{"compound": "rock-salt NiO", "system": "+2% (001) biaxial strain, out-of-plane dimension fixed", "method": "PBEsol", "remark": "not the ground state", "average nearest-neighbor distance [Å]": 2.055, "shortest Ni–neighbor distance in the first coordination shell [Å]": 2.055, "d_max from Ni to its first coordination shell [Å]": 2.096}
{"compound": "Ca3Mn2O7", "space_group": "No. 36", "system": "under uniaxial strain of +3% in the [001] direction, other dimensions fixed", "method": "r²SCAN", "average nearest-neighbor distance [Å]": 2.011, "shortest Mn–neighbor distance in the first coordination shell [Å]": 1.892, "d_max from Mn to its first coordination shell [Å]": 1.927}
{"compound": "MoReS4", "system": "sheet, -1.5% biaxial strain in its plane", "method": "PBE", "average nearest-neighbor distance [Å]": 2.394, "out-of-plane distance between the outermost atoms [Å]": 3.325, "shortest Re–neighbor distance in the first coordination shell [Å]": 2.380, "d_max from Re to its first coordination shell [Å]": 2.410}
{"compound": "Ba2ZrTiO6", "space_group": "No. 225", "system": "under uniaxial strain of -1.5% in the [110] direction, other dimensions fixed", "method": "LDA", "average nearest-neighbor distance [Å]": 2.137, "shortest O–neighbor distance in the first coordination shell [Å]": 1.947, "d_max from O to its first coordination shell [Å]": 2.081}
{"compound": "ZrTiSn2S8", "system": "isolated sheet, in-plane ε_xx = ε_yy = +4%", "method": "PBE", "average nearest-neighbor distance [Å]": 2.544, "out-of-plane distance between the outermost atoms [Å]": 2.844, "shortest S–neighbor distance in the first coordination shell [Å]": 2.483, "d_max from S to its first coordination shell [Å]": 2.675}
{"compound": "Pd2TeSe3", "space_group": "No. 4", "system": "-2.25% (010) biaxial strain, out-of-plane dimension fixed", "method": "PBEsol", "average nearest-neighbor distance [Å]": 2.528, "shortest Pd–neighbor distance in the first coordination shell [Å]": 2.483, "d_max from Pd to its first coordination shell [Å]": 2.646}
{"compound": "SnWO5", "space_group": "Pmma", "system": "-2.4% biaxial strain in the (001) plane, other dimensions held", "method": "rev-vdW-DF2", "average nearest-neighbor distance [Å]": 1.883, "shortest O–neighbor distance in the first coordination shell [Å]": 1.709, "d_max from O to its first coordination shell [Å]": 2.174}
{"compound": "GdNi5", "space_group": "No. 191", "system": "under uniaxial strain of +3% in the [11-20] direction, other dimensions fixed", "method": "PBEsol", "average nearest-neighbor distance [Å]": 2.467, "shortest Ni–neighbor distance in the first coordination shell [Å]": 2.392, "d_max from Ni to its first coordination shell [Å]": 2.485}
{"compound": "KRbSn2O3", "space_group": "No. 166", "system": "+1.6% (0001) biaxial strain, out-of-plane dimension fixed", "method": "LDA", "average nearest-neighbor distance [Å]": 2.311, "shortest K–neighbor distance in the first coordination shell [Å]": 3.022, "d_max from K to its first coordination shell [Å]": 3.022}
{"compound": "Al2TeSe", "system": "sheet, on the lattice of Ga2TeSe", "method": "PBE", "average nearest-neighbor distance [Å]": 2.579, "out-of-plane distance between the outermost atoms [Å]": 4.993, "mean Al-site bond distance (CN = 4) [Å]": 2.594}
{"compound": "V2TaNbO8", "space_group": "No. 12", "system": "+3% (100) biaxial strain, out-of-plane dimension fixed", "method": "LDA", "average nearest-neighbor distance [Å]": 2.001, "shortest O–neighbor distance in the first coordination shell [Å]": 1.991, "d_max from O to its first coordination shell [Å]": 2.024}
{"compound": "In3Al4P3As4", "space_group": "No. 160", "system": "+1.6% (0001) biaxial strain, out-of-plane dimension fixed", "method": "PBEsol", "average nearest-neighbor distance [Å]": 2.500, "shortest In–neighbor distance in the first coordination shell [Å]": 2.546, "d_max from In to its first coordination shell [Å]": 2.589}
{"compound": "YGaAl2N4", "space_group": "No. 111", "system": "at the lattice parameters of InGaAl2N4", "method": "PBEsol", "average nearest-neighbor distance [Å]": 1.940, "mean Y-site bond distance (CN = 4) [Å]": 2.145}
{"compound": "Sr2RuO4", "space_group": "Fmmm", "system": "on the lattice of Ca2RuO4", "method": "PBEsol", "remark": "doubtful: the cell's symmetry or starting geometry may have kept it from a lower structure", "average nearest-neighbor distance [Å]": 2.045, "mean Sr-site bond distance (CN = 7) [Å]": 2.577}
{"compound": "Sn2Si3C5", "space_group": "No. 160", "system": "at the lattice parameters of Ge2Si3C5", "method": "PBEsol", "average nearest-neighbor distance [Å]": 1.771, "avg. 1NN shell distance (Sn site) [Å]": 2.048}
{"compound": "TiPd", "space_group": "No. 221", "system": "at the lattice parameters of HfPd", "method": "PBEsol", "average nearest-neighbor distance [Å]": 2.841, "mean Ti-site bond distance (CN = 8) [Å]": 2.841}
{"compound": "ScGaN2", "space_group": "P4/mmm", "system": "on the lattice of ScAlN2", "method": "PBE", "average nearest-neighbor distance [Å]": 2.162, "mean Ga-site bond distance (CN = 6) [Å]": 2.165}
{"compound": "VSbO5", "space_group": "No. 38", "system": "[001], [010] shear strain component = +2.25%", "method": "LDA", "remark": "doubtful", "average nearest-neighbor distance [Å]": 1.803, "shortest Sb–neighbor distance in the first coordination shell [Å]": 1.859}
{"compound": "CdPbSTe", "space_group": "No. 160", "system": "at the lattice parameters of CdHgSTe", "method": "PBE", "average nearest-neighbor distance [Å]": 2.601, "mean Pb-site bond distance (CN = 4) [Å]": 2.791}
{"compound": "Fe3P2O10", "space_group": "No. 12", "system": "under uniaxial strain of +2% in the [100] direction, other dimensions fixed", "method": "PBE", "average nearest-neighbor distance [Å]": 1.656, "shortest Fe–neighbor distance in the first coordination shell [Å]": 1.864, "d_max from Fe to its first coordination shell [Å]": 2.183}
{"compound": "Sn2SSe3", "system": "sheet", "method": "PBEsol", "average nearest-neighbor distance [Å]": 2.647, "out-of-plane distance between the outermost atoms [Å]": 3.208, "unit-cell parameter a [Å]": 3.766, "lattice parameter b [Å]": 6.516, "avg. 1NN shell distance (Sn site) [Å]": 2.945}
{"compound": "TiV2RuO6", "space_group": "R3", "system": "+1% biaxial strain in the (0001) plane, other dimensions held", "method": "PBEsol", "average nearest-neighbor distance [Å]": 1.966, "shortest Ti–neighbor distance in the first coordination shell [Å]": 1.935, "d_max from Ti to its first coordination shell [Å]": 2.074}
{"compound": "2H-SnS2", "space_group": "P-3m1", "system": "+3% biaxial strain in the (0001) plane, other dimensions held", "method": "PBE+D3(BJ)", "average nearest-neighbor distance [Å]": 2.616, "shortest S–neighbor distance in the first coordination shell [Å]": 2.616, "d_max from S to its first coordination shell [Å]": 2.616}
{"compound": "K2NaGaAs2", "space_group": "Ibam", "system": "-3% biaxial strain in the (001) plane, other dimensions held", "method": "PBEsol", "average nearest-neighbor distance [Å]": 2.826, "shortest Na–neighbor distance in the first coordination shell [Å]": 2.889, "d_max from Na to its first coordination shell [Å]": 3.340}
{"compound": "Ti2TaNb3N6", "space_group": "No. 8", "system": "+2.4% (100) biaxial strain, out-of-plane dimension fixed", "method": "PBE", "average nearest-neighbor distance [Å]": 2.159, "shortest Ta–neighbor distance in the first coordination shell [Å]": 2.129, "d_max from Ta to its first coordination shell [Å]": 2.253}
{"compound": "Mo6AgS8", "space_group": "R-3", "system": "+1.5% uniaxial strain along [1-100], other dimensions held", "method": "PBE", "average nearest-neighbor distance [Å]": 2.426, "shortest S–neighbor distance in the first coordination shell [Å]": 2.407, "d_max from S to its first coordination shell [Å]": 2.493}
{"compound": "Ga2PAs", "space_group": "No. 156", "system": "at the lattice parameters of In2PAs", "method": "PBE", "average nearest-neighbor distance [Å]": 2.600, "mean Ga-site bond distance (CN = 4) [Å]": 2.629}
{"compound": "InGa2PBi2", "space_group": "No. 119", "system": "+3% (001) biaxial strain, out-of-plane dimension fixed", "method": "PBEsol", "average nearest-neighbor distance [Å]": 2.671, "shortest P–neighbor distance in the first coordination shell [Å]": 2.543, "d_max from P to its first coordination shell [Å]": 2.543}
{"compound": "Lu2CoAl8", "space_group": "No. 123", "system": "[100], [001] shear strain component = +0.75%", "method": "PBEsol", "average nearest-neighbor distance [Å]": 2.700, "shortest Co–neighbor distance in the first coordination shell [Å]": 2.431, "d_max from Co to its first coordination shell [Å]": 2.443}
{"compound": "BaTaO3", "space_group": "No. 221", "system": "+2% (111) biaxial strain, out-of-plane dimension fixed", "method": "r²SCAN", "average nearest-neighbor distance [Å]": 2.243, "shortest Ta–neighbor distance in the first coordination shell [Å]": 2.075, "d_max from Ta to its first coordination shell [Å]": 2.075}
{"compound": "Cd5Sn", "space_group": "No. 155", "system": "+2% (0001) biaxial strain, out-of-plane dimension fixed", "method": "PBEsol", "average nearest-neighbor distance [Å]": 3.091, "shortest Sn–neighbor distance in the first coordination shell [Å]": 3.118, "d_max from Sn to its first coordination shell [Å]": 3.260}
{"compound": "Sn2PNCl2", "system": "isolated sheet", "method": "r²SCAN", "average nearest-neighbor distance [Å]": 2.229, "out-of-plane distance between the outermost atoms [Å]": 3.595, "unit-cell parameter a [Å]": 3.656, "lattice parameter b [Å]": 6.307, "mean N-site bond distance (CN = 3) [Å]": 2.103}